Computed values

| crystal | space group | system | method | result |
|---|---|---|---|---|
| baddeleyite-type TiO2 | P21/c | (010) surface, 7.3 Å film | PBEsol | mean distance to the closest neighbouring atom 1.835 Å; film thickness measured between the outermost atomic centers 6.957 Å; closest atom–atom distance 1.804 Å |
| Co2EuSi2(101) slab | No. 139 | film 10.9 angstroms in thickness | PBE | mean distance to the closest neighbouring atom 2.377 Å; film thickness measured between the outermost atomic centers 10.03 Å; closest atom–atom distance 2.151 Å |
| ordered In0.8Al0.2As0.4Sb0.6(010) slab | No. 8 | film 8.9 angstroms in thickness | PBEsol | mean distance to the closest neighbouring atom 2.624 Å; film thickness measured between the outermost atomic centers 7.513 Å; closest atom–atom distance 2.436 Å |
| SnTiO4(010) slab | No. 65 | film 13.4 angstroms in thickness | PBE | mean distance to the closest neighbouring atom 1.979 Å; film thickness measured between the outermost atomic centers 12.66 Å; closest atom–atom distance 1.858 Å |
| AlInCO(11-20) slab | No. 156 | film 8.5 angstroms in thickness | PBEsol | mean distance to the closest neighbouring atom 1.940 Å; film thickness measured between the outermost atomic centers 7.234 Å; closest atom–atom distance 1.781 Å |
| Y2O3 | Pccn | (010) surface, 12.1 Å film | r2SCAN | mean distance to the closest neighbouring atom 2.128 Å; film thickness measured between the outermost atomic centers 10.59 Å; closest atom–atom distance 2.017 Å |
| CdLiO2(11-20) slab | No. 166 | film 8.0 angstroms in thickness | PBEsol | mean distance to the closest neighbouring atom 2.032 Å; film thickness measured between the outermost atomic centers 6.429 Å; closest atom–atom distance 1.880 Å |
| Ta | - | (001)-oriented film, approximately 13 Å thick, with Fe on the outermost Ta sites | PBEsol | mean distance to the closest neighbouring atom 2.689 Å; height difference Δz between the highest and lowest atoms 10.45 Å; substituent–host NN distance in the slab 2.565 Å |
| Ge2Sb2Te5(010) slab | No. 8 | film 6.0 angstroms in thickness | r2SCAN | mean distance to the closest neighbouring atom 2.755 Å; film thickness measured between the outermost atomic centers 3.446 Å; closest atom–atom distance 2.690 Å |
| W3Ge2Si4(010) slab | No. 42 | film 13.8 angstroms in thickness | PBEsol | mean distance to the closest neighbouring atom 2.554 Å; film thickness measured between the outermost atomic centers 11.88 Å; closest atom–atom distance 2.473 Å |
| B2 AlIr(110) slab | - | film 12.7 angstroms in thickness | PBEsol | mean distance to the closest neighbouring atom 2.538 Å; film thickness measured between the outermost atomic centers 10.83 Å; closest atom–atom distance 2.482 Å |
| ordered Hf0.5Ti0.5O2(010) slab | No. 18 | film 5.1 angstroms in thickness | r2SCAN | mean distance to the closest neighbouring atom 1.861 Å; film thickness measured between the outermost atomic centers 4.082 Å; closest atom–atom distance 1.798 Å |
| Ga2InP2As(010) slab | No. 44 | film 4.0 angstroms in thickness | PBEsol | mean distance to the closest neighbouring atom 2.350 Å; film thickness measured between the outermost atomic centers 4.887 Å; closest atom–atom distance 2.276 Å |
| ordered Hf0.5Zr0.25Ti0.25S2 | No. 10 | 2D sheet, 2-layer stack | r2SCAN+D3(BJ) | mean distance to the closest neighbouring atom 2.496 Å; height difference Δz between the highest and lowest atoms 8.800 Å; mean layer spacing 5.845 Å |
| 1T-HfS2 | No. 164 | 2D sheet, 2-layer stack | r2SCAN+D3(BJ) | mean distance to the closest neighbouring atom 2.536 Å; height difference Δz between the highest and lowest atoms 8.767 Å; mean layer spacing 5.898 Å |
| ordered W0.8Mo0.2(010) slab | No. 69 | film 9.0 angstroms in thickness | PBE | mean distance to the closest neighbouring atom 2.690 Å; film thickness measured between the outermost atomic centers 6.614 Å; closest atom–atom distance 2.681 Å |
| GaCuOS(11-20) slab | No. 156 | film 5.2 angstroms in thickness | PBEsol | mean distance to the closest neighbouring atom 2.013 Å; film thickness measured between the outermost atomic centers 4.533 Å; closest atom–atom distance 1.827 Å |
| AlIn2P2Sb(11-20) slab | No. 164 | film 3.8 angstroms in thickness | r2SCAN | mean distance to the closest neighbouring atom 2.484 Å; film thickness measured between the outermost atomic centers 2.841 Å; closest atom–atom distance 2.328 Å |
| Mn3Ge | Pm-3m | (111) surface, 6.2 Å film | PBEsol | mean distance to the closest neighbouring atom 2.473 Å; film thickness measured between the outermost atomic centers 4.428 Å; closest atom–atom distance 2.455 Å |
| RbBr(110) slab | No. 221 | film 22.4 angstroms in thickness | LDA | mean distance to the closest neighbouring atom 3.425 Å; film thickness measured between the outermost atomic centers 19.68 Å; closest atom–atom distance 3.393 Å |
| Cu2Co(100) slab | No. 12 | film 18.4 angstroms in thickness | PBEsol | mean distance to the closest neighbouring atom 2.448 Å; film thickness measured between the outermost atomic centers 16.40 Å; closest atom–atom distance 2.374 Å |
| rhombohedral Bi2Se3 | No. 166 | 2D sheet, 2-layer stack | PBE+D3(BJ) | mean distance to the closest neighbouring atom 2.903 Å; height difference Δz between the highest and lowest atoms 16.54 Å; mean layer spacing 9.525 Å |
| NbGaC2(10-10) slab | No. 186 | film 8.9 angstroms in thickness | PBE | mean distance to the closest neighbouring atom 1.978 Å; film thickness measured between the outermost atomic centers 8.177 Å; closest atom–atom distance 1.903 Å |
| MoNbN2(11-20) slab | No. 187 | film 7.2 angstroms in thickness | PBEsol | mean distance to the closest neighbouring atom 2.095 Å; film thickness measured between the outermost atomic centers 5.690 Å; closest atom–atom distance 2.003 Å |
| AgAl3 | C2/m | (001) surface, 4.8 Å film | PBEsol | mean distance to the closest neighbouring atom 2.618 Å; film thickness measured between the outermost atomic centers 2.569 Å; closest atom–atom distance 2.580 Å |
| AuCuSn2 | Pnnm | (100) surface, 10.5 Å film | PBEsol | mean distance to the closest neighbouring atom 2.633 Å; film thickness measured between the outermost atomic centers 10.17 Å; closest atom–atom distance 2.570 Å |
| ZrHfCN(11-20) slab | No. 160 | film 6.5 angstroms in thickness | PBE | mean distance to the closest neighbouring atom 2.145 Å; film thickness measured between the outermost atomic centers 4.836 Å; closest atom–atom distance 2.110 Å |
| beta-Ga2O3(100) slab | - | film 6.1 angstroms in thickness | PBE | mean distance to the closest neighbouring atom 1.888 Å; film thickness measured between the outermost atomic centers 4.156 Å; closest atom–atom distance 1.872 Å |
| AlCu2Ti(110) slab | No. 99 | film 8.3 angstroms in thickness | PBE | mean distance to the closest neighbouring atom 2.508 Å; film thickness measured between the outermost atomic centers 6.535 Å; closest atom–atom distance 2.485 Å |
| ordered Zr0.5Ti0.5Si(100) slab | No. 31 | film 3.7 angstroms in thickness | PBE | mean distance to the closest neighbouring atom 2.523 Å; film thickness measured between the outermost atomic centers 2.108 Å; closest atom–atom distance 2.407 Å |
| ordered In0.8Al0.2P0.6As0.4(010) slab | No. 8 | film 4.2 angstroms in thickness | PBEsol | mean distance to the closest neighbouring atom 2.444 Å; film thickness measured between the outermost atomic centers 3.083 Å; closest atom–atom distance 2.339 Å |
| InBP2(11-20) slab | No. 160 | film 7.2 angstroms in thickness | LDA | mean distance to the closest neighbouring atom 2.067 Å; film thickness measured between the outermost atomic centers 6.483 Å; closest atom–atom distance 1.903 Å |